Computed values

Task: estimate the r²SCAN result for an In atom (with a share of the trapped electrons; neighbours O at 2.17, 2.22, 2.28 and 2.42 Å; nearest metal Zn at 2.64 Å; 1.41 Å from the defect) at an O vacancy (charge 0; the missing O was bonded to 2 In and 2 Zn; nearest metals In at 1.4 Å, Zn at 2.0 Å, Zn at 2.0 Å, Zn at 3.3 Å and Ga at 3.3 Å) in InGaZnO₄ quenched into the amorphous state at 270 K ps⁻¹ (remark: such values missed their lab check, which had only other elements; a learned potential made the glass; the structure isn't a minimum in HSE06; includes a lasting rearrangement of the glass; the sign means little, as η is near 1).
Answer: quadrupole coupling C_Q of ¹¹⁵In 165 MHz and field-gradient asymmetry η 0.88